DFT results

Q: What does DFT-PBEsol give for Hf3Ru3BiAs2 (P3) ((0001) in-plane biaxial strain of +1.5%)?
A: The (0001) out-of-plane strain is -1.578 %.

Task: estimate the rev-vdW-DF2 result for WMoTe4 (P-3m1) ((0001) in-plane biaxial strain of +0.75%).
Answer: (0001) out-of-plane strain -0.378 %